Computed values

When scandium tantalum boride (ScTaB4) in P6/mmm is calculated with r2SCAN, the electrons per atom (filled shells, Sc 3d) is 2.0, the band centre from the Fermi level (filled shells, Sc 3d) is -3.20 eV, the electrons per atom (filled shells, Ta 5d) is 3.8, the band centre from the Fermi level (filled shells, Ta 5d) is -4.65 eV, the electrons per atom (filled shells, B 2p) is 2.5 and the band centre from the Fermi level (filled shells, B 2p) is -5.42 eV.
When cesium sodium lithium hydride (CsNa2LiH4) in Cmcm is calculated with r2SCAN, the electrons per atom (filled shells, Cs 5p) is 6.0, the band centre from the valence band top (filled shells, Cs 5p) is -8.02 eV, the electrons per atom (filled shells, H 1s) is 1.6 and the band centre from the valence band top (filled shells, H 1s) is -0.98 eV.
We ran r2SCAN on elpasolite Cs2NaInF6 and found that its electrons per atom (filled shells, Cs 5p) is 5.9, its band centre from the valence band top (filled shells, Cs 5p) is -3.97 eV, its electrons per atom (filled shells, In 5s) is 0.4, its band centre from the valence band top (filled shells, In 5s) is -3.41 eV, its electrons per atom (filled shells, In 5p) is 0.6 and its band centre from the valence band top (filled shells, In 5p) is -2.23 eV.
When ZrTi3C2S2 in P3m1 is calculated with r2SCAN, the electrons per atom (filled shells, Zr 4d) is 3.0, the electrons per atom (filled shells, Ti 3d) is 2.8, the band centre from the Fermi level (filled shells, Ti 3d) is -3.14 eV, the electrons per atom (filled shells, C 2p) is 3.4, the band centre from the Fermi level (filled shells, C 2p) is -3.59 eV and the electrons per atom (filled shells, S 3p) is 4.6.
When Rb2H2Se in C2/c is calculated with r2SCAN+rVV10, the electrons per atom (filled shells, Rb 4p) is 6.0, the band centre from the valence band top (filled shells, Rb 4p) is -10.78 eV, the electrons per atom (filled shells, H 1s) is 1.0, the band centre from the valence band top (filled shells, H 1s) is -7.28 eV, the electrons per atom (filled shells, Se 4p) is 5.4 and the band centre from the valence band top (filled shells, Se 4p) is -0.28 eV.
We ran r2SCAN on Na2Li2SeS in P4mm and found that its electrons per atom (filled shells, Se 4p) is 5.4, its band centre from the valence band top (filled shells, Se 4p) is -1.19 eV, its electrons per atom (filled shells, S 3p) is 5.4 and its band centre from the valence band top (filled shells, S 3p) is -1.38 eV.
We ran r2SCAN+rVV10 on calcium protactinium uranium sulfide (CaPaUS6) in P-31c and found that its electrons per atom (filled shells, S 3p) is 4.5 and its band centre from the valence band top (filled shells, S 3p) is -1.97 eV.
When Ba6IrPd2 in Pnnm is calculated with r2SCAN, the electrons per atom (filled shells, Ba 5p) is 6.0, the band centre from the Fermi level (filled shells, Ba 5p) is -13.97 eV, the electrons per atom (filled shells, Ir 5d) is 8.9, the band centre from the Fermi level (filled shells, Ir 5d) is -1.73 eV, the electrons per atom (filled shells, Pd 4d) is 9.7 and the band centre from the Fermi level (filled shells, Pd 4d) is -2.63 eV.
We ran r2SCAN+rVV10 on intermetallic Sr2IrGa in R3m and found that its electrons per atom (filled shells, Ir 5d) is 8.4, its band centre from the Fermi level (filled shells, Ir 5d) is -2.42 eV, its electrons per atom (filled shells, Ga 4s) is 1.5, its band centre from the Fermi level (filled shells, Ga 4s) is -6.83 eV, its electrons per atom (filled shells, Ga 4p) is 2.5 and its band centre from the Fermi level (filled shells, Ga 4p) is -2.92 eV.
We ran r2SCAN on intermetallic Pd5Pt6Al in Immm and found that its electrons per atom (filled shells, Pd 4d) is 9.2, its band centre from the Fermi level (filled shells, Pd 4d) is -2.84 eV, its electrons per atom (filled shells, Pt 5d) is 9.0, its band centre from the Fermi level (filled shells, Pt 5d) is -3.20 eV, its electrons per atom (filled shells, Al 3p) is 2.1 and its band centre from the Fermi level (filled shells, Al 3p) is -4.68 eV.
When C2H8CaO6P2 in C2/c is calculated with r2SCAN+rVV10, the electrons per atom (filled shells, O 2p) is 5.1 and the band centre from the valence band top (filled shells, O 2p) is -2.43 eV.
We ran r2SCAN on thiospinel NiCo2S4 and found that its electrons per atom (filled shells, Ni 3d) is 8.7, its band centre from the Fermi level (filled shells, Ni 3d) is -1.98 eV, its electrons per atom (filled shells, Co 3d) is 7.7, its band centre from the Fermi level (filled shells, Co 3d) is -2.00 eV, its electrons per atom (filled shells, S 3p) is 4.5 and its band centre from the Fermi level (filled shells, S 3p) is -4.40 eV.
We ran r2SCAN+rVV10 on titanium selenide (Ti2Se9) in P-1 and found that its electrons per atom (filled shells, Ti 3d) is 2.8, its band centre from the valence band top (filled shells, Ti 3d) is -2.01 eV, its electrons per atom (filled shells, Se 4p) is 4.2 and its band centre from the valence band top (filled shells, Se 4p) is -2.82 eV.
We ran r2SCAN on sodium gold selenide (NaAuSe2) in P2_1/c and found that its electrons per atom (filled shells, Au 5d) is 9.2, its band centre from the valence band top (filled shells, Au 5d) is -4.12 eV, its electrons per atom (filled shells, Se 4p) is 4.7 and its band centre from the valence band top (filled shells, Se 4p) is -2.07 eV.
When yttrium aluminum telluride (Y7Al2Te2) in Imm2 is calculated with r2SCAN, the electrons per atom (filled shells, Te 5p) is 4.5 and the band centre from the Fermi level (filled shells, Te 5p) is -4.27 eV.
We ran r2SCAN on intermetallic La2ScPd9 in P4/mmm and found that its electrons per atom (filled shells, Pd 4d) is 9.3 and its band centre from the Fermi level (filled shells, Pd 4d) is -2.68 eV.